DFT results

compound; case; method; remark; result
quartz-type germanium dioxide; Co hopping between interstitial positions, path: the lowest for long-range travel along one line, charge +2; r²SCAN; "a rival form or path lies close; not checked against measurements"; volume of migration, defined as +∂E_m/∂p -2.2 Å3
bromellite (beryllium oxide); Ni hopping between interstitial positions, path: the lowest for long-range travel within one plane, charge 0; PBEsol; "a rival form or path lies close; not checked against measurements"; "volume of migration, defined as +∂E_m/∂p 0.1 Å3; dE_m/dε for in-plane biaxial strain, (001) plane (ε > 0 in tension) -19 meV/%; minimum strain derivative of the migration barrier over orientations, uniaxial stress along [100] (tensile strain positive) -54 meV/%; upper limit over orientations of the slope of hopping barrier versus tensile strain, uniaxial loading along [100] 74 meV/%"